DFT results

| crystal | system | method | remark | result |
|---|---|---|---|---|
| gas-phase reaction WCl5 + Si(NH2)(OSiH3)3 → W(NH2)Cl4 + SiCl(OSiH3)3 | second reactant: a molecular model of an amino group on oxide; surface modeled: silicon oxynitride | PW6B95-D3(BJ)//ωB97X-D3(BJ) | not checked against measurements; strong spin-orbit coupling is left out | enthalpic barrier at 298 K from infinitely separated reactants along the doublet reaction path -8.3 kJ mol⁻¹ |
| the gas-phase reaction CuCp + H2O → Cu(OH) + CpH | - | CCSD(T)//PBE0-D3(BJ) | not checked against measurements; the saddle lies below the separated products; the barrier from the reactants' complex may be much higher | one-step barrier height in enthalpy at 298 K with respect to the free reactants 12.5 kJ mol⁻¹ |